Computed values

At the r²SCAN level, Be-substituted Ge (Fd-3m, dopant site fraction 3.12%, dopant density 1.4×10²¹ cm⁻³) (periodically repeated neutral dopants, lattice constants fixed at the undoped r2SCAN values) (remark: not checked against measurements) shows a calculated bandgap shift caused solely by the dopants' lattice strain of 0.052 eV. According to r²SCAN, GaSb (F-43m) with Ge on 6.25% of the Ga sites (1.1×10²¹ cm⁻³) (periodic array of neutral dopants, at the undoped r2SCAN+rVV10 lattice) (remark: not checked against measurements; rough, as the carriers share unlike valleys) has a calculated bandgap shift caused solely by the dopants' lattice strain of -0.067 eV. At the r²SCAN level, Ti-substituted InP (F-43m, 3.12% Ti occupancy on the In site, 6.1×10²⁰ cm⁻³) (neutral dopant in a periodic supercell, lattice parameters fixed at undoped r2SCAN+rVV10 values, -42m site symmetry) (remark: not checked against measurements; another form is close in energy, and other methods may prefer it) shows a calculated bandgap shift caused solely by the dopants' lattice strain of 0.021 eV.